Relaxed structures from a DFT study of interstitial H at the perfect 60° dislocation in C (Fd-3m)

They can include metastable forms and reference structures, such as a clean host or a free molecule. Learned potentials proposed many of the starting structures, and made any amorphous part.

The defect in the dipole's cell (C576H, charge +1), relaxed in r2SCAN:
577
Lattice="12.0139 -12.4428 -0.6618 14.2418 12.4428 0.4701 0 0 10.0687" pbc="T T T"
C 15.691 -0.233 -0.064
C 17.046 0.354 -0.06
C 12.979 -10.643 0.024
C 14.508 -10.136 0.042
C 10.178 -2.404 0.029
C 14.498 -2.34 0.021
C 11.555 -1.851 -0.009
C 15.929 -1.788 0.024
C 10.147 -10.102 0.057
C 10.25 -8.561 0.097
C 14.615 -8.584 0.075
C 11.71 -8.05 0.08
C 16.134 -8.088 0.108
C 11.745 -6.506 0.09
C 16.152 -6.504 0.114
C 8.886 -6.012 0.146
C 13.197 -5.985 0.081
C 8.872 -4.51 0.13
C 13.164 -4.431 0.065
C 17.615 -4.36 0.137
C 10.269 -3.951 0.08
C 14.605 -3.899 0.064
C 7.423 -2.123 0.141
C 7.451 -6.496 0.219
C 17.644 -5.973 0.154
C 19.116 -3.78 0.186
C 19.054 -2.147 0.172
C 7.206 -0.683 0.197
H 19.224 0.252 0.167
C 6.018 -4.048 0.325
C 20.811 -1.662 0.318
C 4.585 -4.477 0.392
C 6.042 -2.591 0.358
C 25.499 -0.262 0.43
C 21.145 -0.119 0.38
C 22.677 0.314 0.434
C 3.331 -1.869 0.521
C 22.925 1.861 0.542
C 3.571 -0.316 0.631
C 0.761 0.254 0.636
C 5.082 0.116 0.695
C 20.221 2.562 0.709
C 20.242 4.025 0.737
C 21.675 4.459 0.669
C 5.44 1.658 0.754
C 18.81 6.478 0.839
C 7.202 2.148 0.905
C 18.857 2.062 0.938
C 7.14 3.774 0.884
C 8.642 4.353 0.931
C 17.393 4.48 0.926
C 8.615 5.966 0.914
C 17.379 5.99 0.908
C 10.333 1.779 1.044
C 11.76 2.333 1.045
C 16.08 2.392 1.038
C 11.653 3.891 1.002
C 15.993 3.935 0.979
C 13.094 4.422 1
C 13.063 5.976 0.983
C 10.106 6.497 0.953
C 14.515 6.496 0.973
C 14.551 8.04 0.983
C 10.125 8.082 0.96
C 16.01 8.55 0.965
C 11.645 8.576 0.991
C 11.753 10.128 1.024
C 16.114 10.093 1.006
C 13.282 10.634 1.042
C 9.234 -0.342 1.145
C 10.587 0.221 1.131
C 14.703 1.839 1.072
C 13.518 -0.265 1.179
C 14.911 0.282 1.169
C 19.084 0.624 1.176
C 10.812 -10.629 1.293
C 12.302 -10.117 1.294
C 12.412 -8.569 1.327
C 13.9 -8.058 1.334
C 13.929 -6.501 1.342
C 10.999 -4.454 1.339
C 15.369 -4.41 1.342
C 12.417 -3.918 1.315
C 12.312 -2.363 1.268
C 16.734 -2.289 1.328
C 9.447 -1.921 1.284
C 13.718 -1.825 1.254
C 17.854 -0.139 1.292
C 9.563 -8.035 1.377
C 9.594 -6.516 1.39
C 18.394 -6.504 1.439
C 11.026 -5.993 1.356
C 15.406 -5.982 1.358
C 8.167 -4.052 1.417
C 16.837 -3.859 1.366
C 8.13 -2.585 1.359
C 18.21 -1.681 1.369
C 6.732 -6.006 1.519
C 6.738 -4.53 1.532
C 19.876 -4.317 1.478
C 21.408 -3.821 1.546
C 21.489 -2.246 1.583
C 23.087 -1.774 1.628
C 3.892 -3.945 1.688
C 3.96 -2.427 1.738
C 5.364 -2.014 1.701
C 23.323 -0.232 1.681
C 24.843 0.267 1.701
C 20.531 0.526 1.675
C 22.287 2.415 1.843
C 7.131 -0.624 1.897
C 5.663 -0.499 1.934
C 1.42 -0.276 1.885
C 2.943 0.224 1.91
C 20.867 2.004 1.889
C 22.364 3.933 1.89
C 3.176 1.766 1.961
C 4.771 2.238 2.01
C 4.851 3.813 2.041
C 6.382 4.309 2.11
C 19.526 4.507 2.05
C 19.528 5.987 2.06
C 7.865 6.496 2.147
C 8.037 1.68 2.227
C 18.16 2.49 2.241
C 9.42 3.851 2.22
C 18.112 3.999 2.174
C 10.887 4.402 2.242
C 15.257 4.444 2.24
C 10.853 5.974 2.226
C 15.233 5.983 2.222
C 12.33 6.493 2.24
C 16.665 6.505 2.185
C 12.361 8.05 2.249
C 16.697 8.023 2.199
C 8.341 0.149 2.303
C 12.537 1.816 2.33
C 16.824 1.894 2.31
C 9.519 2.282 2.26
C 13.941 2.355 2.314
C 13.84 3.909 2.265
C 13.85 8.561 2.253
C 13.961 10.108 2.288
C 15.452 10.619 2.289
C 11.348 -0.29 2.424
C 12.737 0.255 2.41
C 12.979 -10.642 2.54
C 14.495 -2.34 2.539
C 11.556 -1.852 2.512
C 15.925 -1.789 2.546
C 15.695 -0.233 2.475
C 17.072 0.347 2.479
C 10.15 -10.102 2.572
C 14.506 -10.135 2.559
C 10.252 -8.56 2.613
C 14.614 -8.583 2.592
C 16.133 -8.088 2.625
C 11.711 -8.05 2.597
C 11.745 -6.506 2.607
C 16.151 -6.504 2.631
C 13.197 -5.985 2.598
C 13.163 -4.431 2.582
C 10.27 -3.952 2.603
C 14.604 -3.9 2.581
C 10.18 -2.405 2.55
C 7.386 -2.043 2.571
C 7.451 -6.498 2.739
C 8.887 -6.015 2.672
C 17.643 -5.974 2.671
C 8.874 -4.517 2.658
C 17.614 -4.363 2.655
C 19.116 -3.784 2.702
C 19.053 -2.158 2.688
C 6.021 -4.027 2.836
C 20.801 -1.668 2.835
C 4.588 -4.465 2.906
C 6.04 -2.553 2.86
C 25.503 -0.263 2.947
C 21.118 -0.127 2.901
C 22.678 0.313 2.949
C 3.338 -1.87 3.044
C 22.93 1.862 3.058
C 3.596 -0.323 3.164
C 5.183 0.117 3.232
C 0.758 0.253 3.152
C 20.222 2.549 3.24
C 21.675 4.457 3.189
C 5.473 1.66 3.277
C 20.24 4.021 3.26
C 7.197 2.142 3.423
C 7.142 3.773 3.404
C 8.642 4.353 3.449
C 17.384 4.508 3.435
C 8.615 5.965 3.431
C 17.374 6.006 3.421
C 18.81 6.49 3.354
C 18.874 2.035 3.524
C 16.071 2.4 3.549
C 11.651 3.89 3.519
C 15.987 3.945 3.494
C 13.093 4.422 3.517
C 13.062 5.976 3.5
C 10.107 6.496 3.471
C 14.514 6.497 3.49
C 14.551 8.041 3.501
C 10.126 8.08 3.477
C 11.646 8.575 3.509
C 16.011 8.55 3.483
C 11.757 10.126 3.542
C 16.116 10.093 3.527
C 10.54 0.221 3.637
C 10.323 1.776 3.559
C 14.696 1.844 3.587
C 11.756 2.33 3.562
C 13.284 10.633 3.558
C 9.145 -0.362 3.654
C 13.511 -0.263 3.693
C 14.895 0.281 3.681
C 10.814 -10.628 3.81
C 12.303 -10.117 3.811
C 12.412 -8.57 3.845
C 12.417 -3.919 3.832
C 12.312 -2.364 3.786
C 16.732 -2.293 3.844
C 9.428 -1.906 3.793
C 13.715 -1.826 3.771
C 17.906 -0.16 3.808
C 13.9 -8.058 3.851
C 9.567 -8.034 3.895
C 9.598 -6.519 3.907
C 13.929 -6.502 3.86
C 11.028 -5.993 3.874
C 15.405 -5.983 3.875
C 11.001 -4.455 3.857
C 15.368 -4.411 3.859
C 8.149 -4.013 3.919
C 16.835 -3.861 3.883
C 8.095 -2.5 3.86
C 18.214 -1.692 3.881
C 18.393 -6.504 3.956
C 6.733 -5.997 4.032
C 6.735 -4.519 4.044
C 19.877 -4.318 3.995
C 21.409 -3.823 4.063
C 21.494 -2.249 4.097
C 23.091 -1.776 4.143
C 3.9 -3.94 4.207
C 5.409 -2.006 4.227
C 23.33 -0.234 4.195
C 24.847 0.267 4.217
C 20.603 0.493 4.177
C 19.126 0.613 4.194
C 3.981 -2.42 4.26
C 1.417 -0.276 4.397
C 2.933 0.224 4.419
C 20.899 2.008 4.398
C 22.304 2.42 4.36
C 22.371 3.936 4.407
C 5.759 -0.532 4.513
C 3.174 1.767 4.472
C 4.772 2.241 4.523
C 4.851 3.815 4.556
C 6.382 4.311 4.627
C 19.522 4.525 4.56
C 19.528 5.999 4.574
C 18.126 2.579 4.727
C 9.418 3.847 4.738
C 18.092 4.046 4.674
C 10.853 5.973 4.743
C 15.233 5.986 4.74
C 7.865 6.496 4.664
C 16.665 6.509 4.704
C 16.7 8.028 4.719
C 8.037 1.658 4.756
C 12.535 1.817 4.846
C 16.807 1.915 4.811
C 9.517 2.274 4.779
C 13.939 2.357 4.829
C 13.839 3.911 4.783
C 10.886 4.4 4.759
C 15.256 4.448 4.756
C 12.329 6.493 4.757
C 12.361 8.049 4.766
C 13.849 8.56 4.771
C 13.96 10.108 4.805
C 15.449 10.619 4.805
C 11.344 -0.29 4.935
C 8.394 0.106 4.891
C 12.733 0.256 4.919
C 11.554 -1.851 5.025
C 15.663 -0.23 4.97
C 17.016 0.334 4.956
C 12.981 -10.643 5.059
C 10.153 -10.102 5.091
C 14.509 -10.136 5.077
C 10.253 -8.56 5.131
C 14.615 -8.584 5.109
C 16.134 -8.089 5.142
C 11.712 -8.05 5.115
C 11.746 -6.506 5.125
C 16.151 -6.504 5.148
C 13.197 -5.985 5.116
C 13.163 -4.432 5.099
C 10.269 -3.95 5.115
C 14.603 -3.9 5.099
C 10.178 -2.403 5.064
C 14.493 -2.342 5.056
C 15.918 -1.789 5.058
C 8.887 -6.009 5.18
C 17.643 -5.974 5.189
C 8.873 -4.508 5.165
C 17.614 -4.362 5.171
C 19.117 -3.783 5.219
C 19.053 -2.157 5.198
C 7.423 -2.122 5.175
C 7.206 -0.682 5.232
C 7.454 -6.49 5.253
C 20.823 -1.666 5.349
C 4.585 -4.472 5.426
C 6.019 -4.045 5.359
C 6.042 -2.589 5.393
C 21.182 -0.125 5.408
C 25.504 -0.263 5.466
C 22.696 0.309 5.47
C 3.331 -1.869 5.556
C 22.937 1.861 5.575
C 3.571 -0.317 5.665
C 5.082 0.116 5.729
C 0.763 0.253 5.671
C 20.221 2.586 5.729
C 21.678 4.468 5.701
C 5.44 1.658 5.789
C 20.243 4.042 5.766
C 19.048 0.678 5.902
C 7.202 2.148 5.94
C 18.838 2.12 5.937
C 7.14 3.774 5.919
C 8.615 5.965 5.948
C 17.372 6.006 5.945
C 18.807 6.487 5.874
C 11.653 3.892 6.037
C 15.986 3.946 6.013
C 8.642 4.353 5.966
C 13.093 4.424 6.035
C 17.382 4.509 5.956
C 13.062 5.977 6.018
C 10.107 6.495 5.988
C 14.514 6.498 6.008
C 14.551 8.041 6.018
C 10.127 8.079 5.995
C 11.647 8.574 6.026
C 16.01 8.551 6.001
C 16.113 10.093 6.041
C 10.333 1.78 6.079
C 14.696 1.844 6.106
C 11.759 2.334 6.08
C 16.07 2.401 6.061
C 11.756 10.126 6.06
C 13.285 10.633 6.077
C 9.233 -0.341 6.181
C 13.51 -0.263 6.215
C 17.855 -0.112 6.237
C 10.586 0.222 6.167
C 14.898 0.284 6.196
C 10.815 -10.628 6.328
C 12.303 -10.117 6.329
C 12.416 -3.918 6.349
C 12.311 -2.363 6.304
C 9.447 -1.92 6.319
C 13.716 -1.824 6.288
C 12.413 -8.569 6.362
C 13.9 -8.057 6.368
C 9.563 -8.034 6.41
C 9.595 -6.515 6.423
C 13.93 -6.501 6.377
C 11.027 -5.993 6.39
C 15.406 -5.981 6.392
C 10.999 -4.453 6.374
C 15.37 -4.408 6.376
C 16.839 -3.855 6.399
C 8.131 -2.584 6.393
C 16.736 -2.282 6.357
C 18.217 -1.666 6.379
C 18.394 -6.504 6.473
C 19.877 -4.319 6.51
C 8.168 -4.051 6.451
C 6.733 -6.002 6.553
C 6.738 -4.528 6.566
C 21.409 -3.823 6.581
C 21.491 -2.249 6.613
C 20.508 0.53 6.614
C 3.892 -3.944 6.724
C 5.364 -2.014 6.736
C 23.089 -1.776 6.663
C 23.332 -0.233 6.715
C 24.848 0.267 6.738
C 3.96 -2.427 6.774
C 7.131 -0.624 6.932
C 1.421 -0.276 6.921
C 2.943 0.224 6.946
C 20.864 2.005 6.89
C 22.288 2.414 6.865
C 22.365 3.935 6.92
C 5.663 -0.499 6.969
C 3.176 1.766 6.996
C 4.771 2.237 7.044
C 4.852 3.813 7.075
C 6.382 4.309 7.144
C 19.526 4.518 7.077
C 19.528 5.994 7.093
C 18.148 2.523 7.227
C 18.106 4.019 7.194
C 7.865 6.495 7.181
C 16.664 6.507 7.224
C 16.697 8.025 7.238
C 8.341 0.149 7.337
C 8.037 1.68 7.262
C 16.82 1.907 7.327
C 9.519 2.282 7.295
C 13.941 2.356 7.348
C 9.42 3.851 7.255
C 13.839 3.91 7.301
C 10.887 4.402 7.277
C 15.256 4.446 7.275
C 10.853 5.974 7.261
C 15.232 5.984 7.259
C 12.33 6.493 7.275
C 12.361 8.049 7.284
C 13.85 8.56 7.289
C 13.961 10.108 7.324
C 15.452 10.619 7.325
C 12.737 0.255 7.445
C 12.537 1.817 7.366
C 11.556 -1.851 7.547
C 11.348 -0.29 7.46
C 15.698 -0.227 7.489
C 17.073 0.362 7.451
C 12.978 -10.642 7.576
C 10.147 -10.101 7.605
C 14.506 -10.134 7.594
C 10.251 -8.56 7.646
C 14.614 -8.583 7.626
C 11.711 -8.05 7.631
C 11.745 -6.506 7.641
C 13.197 -5.984 7.632
C 13.164 -4.43 7.616
C 10.27 -3.952 7.637
C 14.606 -3.897 7.615
C 10.18 -2.405 7.586
C 14.498 -2.337 7.572
C 7.385 -2.044 7.605
C 15.93 -1.782 7.574
C 16.134 -8.087 7.659
C 16.152 -6.503 7.665
C 8.888 -6.015 7.706
C 17.644 -5.972 7.705
C 8.875 -4.516 7.692
C 17.616 -4.36 7.687
C 19.117 -3.782 7.732
C 19.062 -2.152 7.711
C 7.453 -6.496 7.772
C 4.588 -4.466 7.942
C 6.021 -4.028 7.871
C 6.04 -2.553 7.895
C 20.791 -1.667 7.859
C 21.095 -0.124 7.892
C 25.503 -0.262 7.983
C 22.673 0.317 7.97
C 3.339 -1.87 8.08
C 22.924 1.862 8.085
C 3.596 -0.323 8.199
C 0.758 0.253 8.188
C 20.237 2.565 8.241
C 21.677 4.46 8.219
C 5.183 0.117 8.267
C 5.473 1.66 8.311
C 20.244 4.028 8.282
C 18.892 2.039 8.435
C 7.142 3.773 8.439
C 18.811 6.487 8.391
C 7.197 2.141 8.457
C 15.991 3.94 8.529
C 8.642 4.353 8.484
C 17.39 4.495 8.47
C 8.615 5.965 8.466
C 13.062 5.976 8.536
C 17.377 6 8.46
C 10.107 6.496 8.506
C 14.515 6.496 8.526
C 14.551 8.04 8.537
C 10.126 8.08 8.512
C 16.011 8.55 8.52
C 11.646 8.575 8.544
C 10.323 1.776 8.594
C 14.702 1.842 8.621
C 11.756 2.329 8.598
C 16.077 2.396 8.577
C 11.651 3.889 8.554
C 13.094 4.421 8.553
C 11.755 10.126 8.577
C 16.116 10.092 8.563
C 13.283 10.633 8.594
C 9.146 -0.363 8.689
C 13.52 -0.263 8.728
C 10.541 0.22 8.672
C 14.91 0.283 8.71
C 10.809 -10.628 8.844
C 12.301 -10.117 8.846
C 12.315 -2.363 8.82
C 9.428 -1.907 8.827
C 13.72 -1.824 8.805
C 17.913 -0.145 8.771
C 19.107 0.655 8.799
C 12.411 -8.569 8.879
C 13.9 -8.057 8.886
C 9.564 -8.037 8.929
C 9.596 -6.52 8.942
C 13.93 -6.501 8.894
C 11.027 -5.994 8.908
C 15.407 -5.981 8.909
C 11.002 -4.455 8.891
C 15.371 -4.407 8.893
C 12.418 -3.918 8.867
C 16.84 -3.856 8.916
C 8.095 -2.501 8.895
C 16.739 -2.284 8.875
C 18.228 -1.683 8.906
C 18.394 -6.503 8.99
C 19.876 -4.315 9.028
C 8.148 -4.015 8.954
C 6.733 -6.002 9.067
C 6.734 -4.522 9.078
C 21.406 -3.819 9.097
C 21.487 -2.242 9.129
C 3.9 -3.942 9.242
C 23.083 -1.773 9.176
C 23.313 -0.232 9.226
C 20.577 0.519 9.177
C 3.982 -2.421 9.295
C 5.409 -2.007 9.261
C 24.841 0.269 9.251
C 1.416 -0.275 9.432
C 20.88 2.011 9.421
C 22.295 2.416 9.39
C 22.366 3.934 9.44
C 5.759 -0.533 9.548
C 2.933 0.224 9.454
C 3.174 1.767 9.507
C 4.772 2.241 9.557
C 4.851 3.815 9.591
C 19.529 4.509 9.594
C 19.528 5.989 9.609
C 18.113 4.004 9.702
C 6.382 4.311 9.661
C 7.864 6.497 9.699
C 16.668 6.501 9.74
C 8.037 1.657 9.79
C 16.82 1.895 9.844
C 9.517 2.273 9.813
C 18.144 2.509 9.778
C 9.418 3.847 9.772
C 13.842 3.908 9.818
C 10.887 4.4 9.794
C 15.261 4.442 9.792
C 10.852 5.973 9.778
C 15.235 5.982 9.776
C 12.329 6.492 9.792
C 12.36 8.049 9.801
C 16.701 8.024 9.755
C 13.849 8.56 9.806
C 13.959 10.108 9.84
C 15.448 10.619 9.84
C 8.394 0.105 9.925
C 12.538 1.815 9.881
C 13.944 2.354 9.864
C 11.348 -0.291 9.969
C 12.739 0.255 9.953
